Simulation summary

* Ge2C (space group P42/ncm): BEEF-vdW total magnetic moment per atom 0.0 μB/atom